Simulation summary

ruthenium (Ru) in Fm-3m, Pd_Ru at the (111) CTB
functional: PBEsol on r2SCAN geometries
remark: not checked against measurements; the reference site may not be converged
segregation energy (on the site nearest the fault plane, negative if bound): 0.246 eV
segregation energy (on the lowest site near the fault, negative if bound): -0.063 eV

Ta(NtBu)(NEt2)3 adsorbed on hydroxylated α-Al2O3(0001), with 15.3 bridging OH per nm², coverage 0.73 per nm², intact
functional: r2SCAN+rVV10
net Bader charge on the adsorbate: 0.01 e
vacuum level shift on adsorption: -0.08 eV

CoSi2 in Fm-3m, Si on Co's site
functional: PBEsol + dilute-defect thermodynamics
remark: not checked against measurements
effective formation energy at low temperature (stoichiometric crystal): 0.51 eV

polar orthorhombic hafnium oxide in Pca2_1, C_{O}, charge +1, spin 1/2, on the O site with 4 Hf at a mean 2.18 Å, about C1 symmetry, nucleus: C with 1 O at 1.44 Å and 4 Hf at 2.22 to 2.51 Å, part of the defect and with the most spin
functional: r2SCAN on HSE06 geometries
remark: the electron may be partly the host's own; in a test radical the isotropic part was over 25% off the all-electron value
isotropic ¹³C hyperfine coupling a: 115 MHz
axial ¹³C hyperfine coupling b (A∥ = a + 2b): 65.2 MHz

the reaction CH2NH* → CH2* + NH* on N-terminated ε-TaN(10-11)
functional: rev-vdW-DF2
C-N distance in the transition state (breaking bond): 2.16 Å
magnitude of the transition state's imaginary frequency (rigid slab): 427 cm-1
net Bader charge on the adsorbate in the transition state: -1.30 e
zero-point correction to the forward barrier: -0.12 eV

the gas-phase dissociation InCl3(NCMe) → InCl2(NCMe) + Cl, NCMe: acetonitrile
functional: r2SCAN-D4//ωB97X-D3(BJ)
remark: not checked against measurements
bond dissociation energy at 0 K: 3.91 eV

Au on Pt's site beside a vacancy of Se in free-standing monolayer 1T-PtSe2
functional: r2SCAN+rVV10
remark: depends on the cell's size; a lower bound, as the guest's own compounds aren't counted; not checked against measurements
formation energy when neutral (Pt-rich, with Au from fcc Au): 2.61 eV
formation energy when neutral (Se-rich, with Au from fcc Au): 2.07 eV

amorphous SiO2 of low density, one HCl molecule, at one cell's lowest site, centred 3.27 Å from the nearest atom of the undisturbed glass, closest contact H to O 2.00 Å
functional: r2SCAN on r2SCAN+rVV10 geometries
remark: not checked against measurements; the glass is a bond-switching model
solution energy (from the free gas, negative if bound): -0.20 eV